Computed values

Calculations on the (130) surface of Hf3AlN (Cmcm) (ending in Al over 3 Hf) with r2SCAN meta-GGA yield a change in distance of the outermost Al atoms from the slab midplane on relaxation of 0.04 angstrom.

With r2SCAN meta-GGA, we obtain for a (001)-oriented surface of Bi2NdO4Cl (P4/mmm, no. 123) (outermost layer half a plane of Cl, subsurface Bi) a change in distance of the outermost Cl atoms from the slab midplane on relaxation of -0.35 angstrom.

Calculations on Mg on Al's site in GaAlN2 (I-42d) (in the growth that favours it most) with r²SCAN with HSE06 band edges (remark: further charges may be stable) yield a defect formation energy E^f for a mid-gap Fermi level of 1.03 eV.

Calculations on half-Heusler titanium cobalt antimonide with r²SCAN with HSE06 band edges yield a p-type doping limit above the VBM of -0.03 eV and an n-type doping limit (E_CBM − E_F) of -0.31 eV.

Calculations on a (010)-oriented surface of germanium difluoride (GeF2) (P2_12_12_1, no. 19) (outermost layer half a plane of Ge, subsurface F, F, F, F, 2 Ge and F, from the bulk band edges) with r²SCAN+rVV10 yield an E_vac − E_CBM of 2.25 eV.

Calculations on Sr_Si in 4H-silicon carbide (site 2a: 0 0 0) with r²SCAN with HSE06 band edges (remark: further charges may be stable) yield a transition level ε(+/0) measured from the VBM of 1.00 eV, a donor ionization energy (+/0) of 2.14 eV, an acceptor ionization energy (0/−) of 1.45 eV, a transition level ε(0/−) measured down from the CBM of 1.69 eV, a transition level ε(−/2−) measured from the VBM of 1.94 eV and a transition level ε(−/2−) measured down from the CBM of 1.20 eV.

Calculations on Ga_W in 2H-tungsten disulfide (P6_3/mmc, no. 194) with r²SCAN+rVV10 with HSE06 band edges (remark: further charges may be stable) yield an acceptor ionization energy (0/−) of 0.50 eV and a transition level ε(0/−) measured down from the CBM of 1.08 eV.

Calculations on the (001) surface of Ca5AuZn2 (I4/mcm) (ending in 2 Ca over CaZn2) with r2SCAN meta-GGA yield a work function Φ of 2.81 eV.

Calculations on NiFeSe2 (P-4m2) with r²SCAN+rVV10 yield an E_f of -0.34 eV atom⁻¹.

With r²SCAN with HSE06 band edges, we obtain for V_Y in MoYB4 (Pbam, no. 55) (at the defect's most favorable μ limit) (remark: further charges may be stable) a defect formation energy E^f for a mid-gap Fermi level of 4.39 eV.

With HSE06 hybrid DFT, we obtain for Cd_i in ZnCdSe2 (I-42d, no. 122) (remark: further charges may be stable) a transition level ε(2+/+) measured from the VBM of 1.83 eV, a transition level ε(2+/+) measured down from the CBM of 0.07 eV, a transition level ε(+/0) measured from the VBM of 1.88 eV and a donor ionization energy (+/0) of 0.02 eV.

Calculations on a (121)-oriented surface of CrYS3 (Pnma, no. 62) (outermost layer 3 S, subsurface S, from the bulk band edges) with HSE06 hybrid DFT yield an E_vac − E_CBM of 5.25 eV.